| Compound | Case | Theory | Remark | Thermodynamic threshold (T = 0 K) [eV] |
|---|---|---|---|---|
| reaction BH2Br(g) + e⁻ → BHBr(g) + H⁻(g) | - | r2SCAN-D4//ωB97X-D3(BJ) | not checked against measurements | 3.53 |
| gas-phase dissociative ionization e⁻ + VCl3(SMe) → VCl3 + SMe⁺ + 2 e⁻ | - | r2SCAN-D4//ωB97X-D3(BJ) | not checked against measurements | 11.70 |
| process e⁻ + Fe(O2CH) → Fe⁻ + O2CH (DEA, gas phase) | - | PBE0-D3(BJ)//ωB97X-D3(BJ) | not checked against measurements; a ground state's spin is unsure | 3.52 |
| gas-phase dissociative electron attachment e⁻ + CuCp(C2H4) → CuCp⁻ + C2H4 | - | B2GP-PLYP-D3(BJ)//ωB97X-D3(BJ) | not checked against measurements; a structure keeps a stray imaginary mode | 1.10 |
| gas-phase DI channel e⁻ + NiHI → 2e⁻ + NiI⁺ + H | - | ωB97M-V//ωB97X-D3(BJ) | not checked against measurements; a ground state's spin is unsure | 10.71 |
| gas-phase ion-pair formation e⁻ + P(vinyl)2 → P(vinyl)⁻ (rearranged) + C2H3⁺ + e⁻ | - | r2SCAN-D4//ωB97X-D3(BJ) | not checked against measurements | 11.05 |
| gas-phase dissociative ionization e⁻ + WCpH → WH⁺ + Cp + 2 e⁻ | - | PBE0-D3(BJ)//ωB97X-D3(BJ) | not checked against measurements | 12.11 |
| the gas-phase dissociative ionization e⁻ + YH(NHMe)2 → YH(NHMe)⁺ + NHMe + 2 e⁻ | - | PBE0-D3(BJ)//ωB97X-D3(BJ) | not checked against measurements | 9.40 |
| the gas-phase dissociative ionization e⁻ + AuMe2(PMe3) → AuMe2 + PMe3⁺ + 2 e⁻ | - | B2GP-PLYP-D3(BJ)//ωB97X-D3(BJ) | not checked against measurements | 8.90 |
| the gas-phase dissociative ionization e⁻ + BCl(NMe3) → BCl⁺ + NMe3 + 2 e⁻ | - | r2SCAN-D4//ωB97X-D3(BJ) | not checked against measurements | 10.18 |
| electron-induced dipolar dissociation of gaseous RuF3(OH) into RuF3⁺ and OH⁻ | - | PBE0-D3(BJ)//ωB97X-D3(BJ) | not checked against measurements; a ground state's spin is unsure | 11.75 |
| reaction ZnCl(NH2)(g) + e⁻ → Zn(NH2)(g) + Cl⁻(g) | - | ωB97M-V//ωB97X-D3(BJ) | not checked against measurements | 1.04 |
| gas-phase dissociative ionization e⁻ + W(tBu)F5 → W(tBu)F4⁺ + F + 2 e⁻ | - | PBE0-D3(BJ)//ωB97X-D3(BJ) | not checked against measurements | 11.92 |
| electron-induced cleavage of a free Ru(CO)(PF3) molecule into neutral Ru(PF3), the CO⁺ fragment ion and 2 outgoing electrons | - | B2GP-PLYP-D3(BJ)//ωB97X-D3(BJ) | not checked against measurements; a ground state's spin is unsure | 16.20 |
| gas-phase dissociative ionization e⁻ + Sn(acac) → Sn + acac⁺ (rearranged) + 2 e⁻ | acac: acetylacetonato | ωB97M-V//ωB97X-D3(BJ) | not checked against measurements; an atom's spin-orbit lowering may be too small | 11.83 |
| gas-phase dissociative ionization e⁻ + GeMe3(iPr) → GeMe3 + iPr⁺ + 2 e⁻ | - | B2GP-PLYP-D3(BJ)//ωB97X-D3(BJ) | not checked against measurements | 10.48 |
| dissociative electron attachment to gas-phase CF3NO producing CF3⁻ and NO | parent molecule: trifluoronitrosomethane | B2GP-PLYP-D3(BJ)//ωB97X-D3(BJ) | not checked against measurements | -0.15 |
| gas-phase dissociative electron attachment e⁻ + Re(NMe2) → Re + NMe2⁻ | - | CCSD(T)//ωB97X-D3(BJ) | not checked against measurements | 1.61 |
| NiI + H⁺ + 2e⁻ channel in the electron ionization of gas-phase NiHI | - | ωB97M-V//ωB97X-D3(BJ) | not checked against measurements | 15.57 |
| gas-phase dissociative ionization e⁻ + InMe(PH3) → In(PH3)⁺ + CH3 + 2 e⁻ | - | CCSD(T)//ωB97X-D3(BJ) | not checked against measurements | 7.46 |
| electron-induced dipolar dissociation of gaseous IrF2(OH) into IrF2⁺ and OH⁻ | - | B2GP-PLYP-D3(BJ)//ωB97X-D3(BJ) | not checked against measurements | 11.43 |
| gas-phase ion-pair formation e⁻ + FeCp(SiH3)(CO) → Fe(SiH3)(CO)⁺ + Cp⁻ + e⁻ | - | ωB97M-V//ωB97X-D3(BJ) | not checked against measurements; a ground state's spin is unsure; spin-contaminated | 8.92 |
| fragmentation of an isolated CF2ClCF2Cl molecule into CF2Cl⁻ and CF2Cl upon electron attachment | parent molecule: 1,2-dichlorotetrafluoroethane | PBE0-D3(BJ)//ωB97X-D3(BJ) | not checked against measurements | 1.72 |
| the gas-phase ion-pair formation e⁻ + AlMeI2 → AlMeI⁺ + I⁻ + e⁻ | - | ωB97M-V//ωB97X-D3(BJ) | not checked against measurements | 7.21 |
| the gas-phase dissociative electron attachment e⁻ + GaCl2(OiPr) → GaCl(OiPr)⁻ + Cl | - | ωB97M-V//ωB97X-D3(BJ) | not checked against measurements | 1.44 |
| gas-phase dissociative ionization e⁻ + BH3(PMe3) → BH2(PMe3)⁺ + H + 2 e⁻ | - | PBE0-D3(BJ)//ωB97X-D3(BJ) | not checked against measurements | 9.70 |
| the gas-phase dissociative ionization e⁻ + SeO2(OH)2 → SeO2(OH)⁺ + OH + 2 e⁻ | - | PBE0-D3(BJ)//ωB97X-D3(BJ) | not checked against measurements | 13.12 |
| gas-phase dissociative electron attachment e⁻ + Ir(C5Me5)(cod) → Ir(cod)⁻ + C5Me5 | cod: 1,5-cyclooctadiene | ωB97M-V//ωB97X-D3(BJ) | not checked against measurements | 4.81 |
| the gas-phase dissociative electron attachment e⁻ + Cu(acac)(C2H4) → Cu(C2H4) + acac⁻ | acac: acetylacetonato | B2GP-PLYP-D3(BJ)//ωB97X-D3(BJ) | not checked against measurements | 2.21 |
| gas-phase dissociative electron attachment e⁻ + SiEt2Cl2 → SiEt2Cl⁻ + Cl | - | B2GP-PLYP-D3(BJ)//ωB97X-D3(BJ) | not checked against measurements | 3.38 |
| NCC + N⁺ + 2e⁻ channel in the electron ionization of gas-phase C2N2 | parent molecule: cyanogen | PBE0-D3(BJ)//ωB97X-D3(BJ) | - | 23.31 |
| gas-phase ion-pair formation e⁻ + Si(SiMe3)Cl2 → SiCl2⁻ + SiMe3⁺ + e⁻ | - | r2SCAN-D4//ωB97X-D3(BJ) | not checked against measurements | 6.87 |